DFT results

PdZrSe2 (P3m1) was studied in r²SCAN, where its ρ_calc equals 6.64 g/cm3, its signed distance to the hull of all other phases (positive above) equals 145 meV atom⁻¹ and its atomization energy per atom equals 4.77 eV per atom.